B<sub>2</sub>AsP (No. 33) was studied in r2SCAN, where its mass density equals 4.19 g cm⁻³, its energy relative to competing phases equals 28 meV/atom and its E<sub>coh</sub> equals 4.94 eV atom⁻¹.
Within r2SCAN, CuNiC (No. 164) is found to have a mass density of 7.77 g cm⁻³, an energy relative to competing phases of 233 meV/atom, an E<sub>coh</sub> of 5.15 eV atom⁻¹ and an electronic DOS g(E<sub>F</sub>) of 0.38 per eV per atom.